Computed values

According to r²SCAN, Mo substituting for Si at the C-core vacancy-type Frank partial dislocation in silicon carbide (SiC) in #186 (4H, 1/4[0001] Burgers vector, ⟨11-20⟩ line, (0001) fault, lowest core configuration found, one defect per 12.3 Å of dislocation line) has a distance from Mo to its nearest atom (at the core, charge 0) of 1.99 Å, a Löwdin charge of Mo (at the core, charge 0) of 0.95 e, a Hirshfeld moment of Mo (at the core, charge 0) of 1.44 μB, a distance of its best site from the core's centre (charge 0) of 2.3 Å and an excess Voronoi volume of its best site in the clean core (charge 0) of 10.4 %.